Computed values

compound	symmetry	system	theory	remark	result
lithium hexatitanate	C2/m, #12	nitrogen-for-oxygen substitution, atomic position 4i: 0.3, 0, 0.57	DFT-HSE06	further charges may be stable	transition level (3+/-) above E_v 1.97 eV; transition level (3+/-) below E_c 2.66 eV
Sc0.733Mg0.267S	Fm-3m, #225	substitutionally disordered alloy	DFT-r2SCAN	-	ΔE_f -1.96 eV atom⁻¹
AlGeTe3	P-31m	(10-13) surface, ending in Te over Te, half a plane of Ge, Te, Al, Te and Te, from the bulk band edges	r2SCAN+rVV10	-	VBM depth below vacuum 5.55 eV
Al6NaRb2F21	C2, #5	magnesium-for-sodium substitution	DD-RSH-CAM	further charges may be stable; By its imaginary polar vibration the perfect crystal would distort at 0 K, and these numbers are for the undistorted form	transition level (+/-) above E_v 13.52 eV; transition level (+/-) below E_c 1.06 eV
Hf3O3N2	Cmcm, #63	vacant oxygen site, 8f site, fractional coordinates 0, 0.04, 0.12	r2SCAN with HSE06 band edges	further charges may be stable	number of unpaired electrons in the +2 charge state 0.00; number of unpaired electrons in the +1 charge state 1; number of unpaired electrons in the 0 charge state 0.00; number of unpaired electrons in the -1 charge state 1; number of unpaired electrons in the -2 charge state 0.00
Mg0.65Zn0.35WO4	P2/c, #13	substitutionally disordered alloy	DFT-HSE06	-	calculated electronic band gap 4.68 eV
In2Cu2TeS3	C2, #5	-	r2SCAN with HSE06 band edges	-	p-type Fermi-level pinning energy relative to the valence band maximum -0.10 eV; n-type doping limit (E_CBM − E_F) -0.13 eV
Bi2AuAgBa (100)	P2_1/m, #11	terminated by Bi over AgBi	r2SCAN+rVV10	-	surface energy 0.63 J m-2